First-principles data

zincblende BAs, W(i) center, charge state q = 0
functional: DFT (r2SCAN)
minimum tungsten–boron separation r_min: 2.14 Å
tungsten–boron separation for the 2nd through 4th closest neighboring boron atoms: 2.16 Å
W–As distance to the 6 nearest As neighbors: 2.57 Å